Compound	Case	Method	Remark	Adsorption energy of the intact molecule, negative when bound [eV]
hydroxylated hexagonal La2O3(0001) slab with a surface OH concentration of 10.0 nm⁻²	tetrakis(dimethylamido)hafnium adsorbed on a full inhibitor layer of aniline (bound by aniline + OH* → C6H6N* + H2O; 3.3 per nm²), 1.20 nm² of surface per supercell	rev-vdW-DF2//r2SCAN+rVV10	not checked against measurements; the slab has a lower form; the surface has many forms, and lower ones may exist	-0.66
W(110) (clean surface)	triisobutylaluminium adsorbed on a full inhibitor layer of (dimethylamino)trimethylsilane (bound by SiMe3(NMe2) → SiC5H14N* + ½ H2; 2.0 per nm²), 1.48 nm² of surface per supercell	rev-vdW-DF2//r2SCAN+rVV10	not checked against measurements	-0.73
bare Co(0001)	bis(cyclopentadienyl)cobalt adsorbed on a full inhibitor layer of acetic acid (bound by AcOH → C2H3O2* + ½ H2; 6.8 per nm²), less one molecule per cell,, 1.47 nm² cell	rev-vdW-DF2//r2SCAN+rVV10	not checked against measurements; its electronic state is in doubt; the inhibitors move aside, over an unknown barrier	-0.70
pristine amorphous HfO2	bis(ethylcyclopentadienyl)ruthenium adsorbed on a full inhibitor layer of (dimethylamino)trimethylsilane (bound by SiMe3(NMe2) → SiC3H9* + C2H6N*; 0.8 per nm²), 1.19 nm² of surface per supercell	HSE06-D3(BJ)//r2SCAN+rVV10	not checked against measurements; one patch of a glass that a learned potential made	-1.35
bare TiN(100)	HfCl4 adsorbed on a full inhibitor layer of trimethoxy(propyl)silane (bound by Si(nPr)(OMe)3 → SiC5H13O2* + CH3O*; 1.7 per nm²), less one molecule per cell,, 1.78 nm² cell	optB88-vdW//r2SCAN+rVV10	not checked against measurements; its electronic state is in doubt	-3.39
amorphous SiO2 with 4.1×10¹⁴ OH/cm²	MoO2Cl2 adsorbed on a full inhibitor layer of phenylphosphonic acid (bound by PhPO3H2 + OH* → PC6H6O3* + H2O; 3.4 per nm²), 1.45 nm² of surface per supercell	rev-vdW-DF2//r2SCAN+rVV10	not checked against measurements; one patch of a glass that a learned potential made; the slab has a lower form	-0.91
Ru(0001) (clean surface)	tetrakis(dimethylamido)hafnium adsorbed on a full inhibitor layer of chlorotrimethylsilane (bound by SiMe3Cl → SiC3H8Cl* + ½ H2; 2.5 per nm²), less one molecule per cell,, 1.57 nm² of surface per supercell	optB88-vdW//r2SCAN+rVV10	not checked against measurements; the inhibitors move aside, over an unknown barrier	-2.05
amorphous MoO3 with 4.1 OH per nm² (a model of molybdenum's native oxide)	HfCl4 adsorbed on a full inhibitor layer of ethanol (bound by EtOH + OH* → C2H5O* + H2O; 3.4 per nm²), less one molecule per cell,, 1.46 nm² cell	optB88-vdW//r2SCAN+rVV10	not checked against measurements; one patch of a glass that a learned potential made	-1.61
bare Mo(110)	MoF6 adsorbed on a full inhibitor layer of (dimethylamino)trimethylsilane (bound by SiMe3(NMe2) → SiC5H14N* + ½ H2; 2.0 per nm²), less one molecule per cell,, 1.54 nm² cell	rev-vdW-DF2//r2SCAN+rVV10	not checked against measurements	-3.16
Cu(111) (clean surface)	HfCl4 adsorbed on a full inhibitor layer of phenol (bound by phenol → C6H5O* + ½ H2; 4.7 per nm²), less one molecule per cell,, 1.48 nm² of surface per supercell	rev-vdW-DF2//r2SCAN+rVV10	not checked against measurements; the inhibitors move aside, over an unknown barrier	-0.44
a-Si3N4 surface bearing 4.3 NH2 groups and 4.3 NH groups per nm²	bis(ethylcyclopentadienyl)ruthenium adsorbed on a full inhibitor layer of pinacolborane (bound by HBpin + H* → BC6H12O2* + H2; 1.7 per nm²), 1.16 nm² of surface per supercell	HSE06-D3(BJ)//r2SCAN+rVV10	not checked against measurements; one patch of a glass that a learned potential made; the slab has a lower form	-0.78
amorphous WO3 with an OH density of 4.1 nm⁻², as a model of native W oxide	tetrakis(dimethylamido)molybdenum adsorbed, 1.46 nm² of surface per supercell	HSE06-D3(BJ)//r2SCAN+rVV10	not checked against measurements; one patch of a glass that a learned potential made	-1.29
bare Pt(111)	H2O adsorbed on a full inhibitor layer of acetic acid (bound by AcOH → C2H3O2* + ½ H2; 7.2 per nm²), 1.67 nm² cell	r2SCAN+rVV10	this method missed its lab check on layers' densities and losses; includes a rearrangement of the surface	-0.68